{"compound": "C8Nb10ScTa5", "space_group": "Pm, #6", "system": "short dopant–dopant distance", "method": "DFT (r2SCAN)", "remark": "doubtful", "interaction energy of the pair (negative for attraction) [eV]": 0.142}
{"compound": "Al6Cu3Sr2", "space_group": "P31m, #157", "system": "neutral aluminum-on-copper antisite (Al_Cu), 33 atoms per supercell", "method": "DFT (r2SCAN)", "density of states within about 0.4 eV of the Fermi level [states/eV per atom]": 0.398}
{"compound": "BaCa3Se4", "space_group": "P4/mmm", "system": "(110) surface, 9.2 Å film", "method": "HSEsol", "calculated smallest direct gap [eV]": 2.932}
{"compound": "monoclinic Pt3Si", "system": "(110) surface, 4.5 Å thick", "method": "DFT (r2SCAN)", "work function [eV]": 5.39}
{"compound": "double perovskite NbO6ScSr2", "space_group": "P2_1/c, #14", "method": "HSE03", "calculated smallest direct gap [eV]": 4.402}
{"compound": "EuRu2P2", "space_group": "I4/mmm", "system": "Os substituting for Ru, 1 in 10", "method": "hybrid DFT (HSE06)", "remark": "doubtful: it includes the strain energy of another functional's geometry", "substitution energy [eV]": 0.79}
{"compound": "HfZrAsP", "space_group": "P-3m1", "system": "Ta substituting for Hf, 1 in 8", "method": "MS-PBEl", "density of states within about 0.4 eV of the Fermi level [states/eV per atom]": 0.264}
{"compound": "Bi2Po3", "space_group": "R-3m, #166", "system": "2D slab, 1 layer thick", "method": "r2SCAN+D3(BJ)", "electron affinity [eV]": 4.34}
{"compound": "AlGa6Y", "space_group": "P4/mmm, #123", "system": "neutral carbon interstitial (C_i), 64 atoms per supercell", "method": "hybrid DFT (HSE06)", "density of states within about 0.4 eV of the Fermi level [states/eV per atom]": 0.335}
{"compound": "B4NbTi2", "space_group": "Immm, #71", "system": "(010) surface, 8.1 Å thick", "method": "DFT-PBEsol", "density of states within about 0.2 eV of the Fermi level [states/eV per atom]": 0.552}
{"compound": "RbCaBrI2", "space_group": "P21/m", "system": "(010) surface, 9.2 Å film", "method": "DFT (r2SCAN)", "electron affinity [eV]": 1.84}
{"compound": "Br2H2O2PbSr", "space_group": "Cm, #8", "method": "hybrid DFT (HSE06)", "calculated widest gap near the Fermi level [eV]": 4.237, "calculated gap between filled and empty levels [eV]": 4.237}
{"compound": "AlGaNP", "space_group": "P-4m2, #115", "system": "oxygen-on-nitrogen substitution (O_N), 1 in every 8 substituted", "method": "DFT (r2SCAN)", "density of states within about 0.4 eV of the Fermi level [states/eV per atom]": 0.061}
{"compound": "Ru3Sn2S2", "space_group": "R-3m", "system": "neutral H interstitial, 28-atom cell, from the pure elements", "method": "rMS-RPBEl", "remark": "doubtful: it includes the strain energy of another functional's geometry", "defect formation energy [eV]": 0.26}
{"compound": "GaSe", "system": "Te substituting for Se (site 1 of 3) in a sheet, 1 in 18", "method": "BLYP+D3(BJ)", "remark": "doubtful: it includes the strain energy of another functional's geometry", "substitution energy [eV]": 0.57}
{"compound": "Cu2Ti", "space_group": "Fd-3m, #227", "system": "tantalum-on-titanium substitution (Ta_Ti), 1 in every 8 substituted", "method": "MVS", "density of states within about 0.4 eV of the Fermi level [states/eV per atom]": 0.755, "spin polarisation near the Fermi level [%]": 12.85, "largest spin moment on one atom [μB]": 1.243}